Simulation summary

Within SevenNet-0 (machine-learned potential), Nb8NiRu3 (C2/m) (remark: doubtful: it relaxed to a cell whose proportions differ from the given one's by over 8%) is found to have a volume per atom of 17 Å³/atom.
BaCaAg2As2 (P-3m1) (+1% biaxial strain in the (11-20) plane) was studied in PBEsol, where its volume per atom equals 24 Å³/atom.
LaSc2NC2 (P-3m1) was studied in PBEsol, where its volume per atom equals 14 Å³/atom.
Within SCAN0, InAl3P2Sb2 (Cm) is found to have a volume per atom of 25 Å³/atom.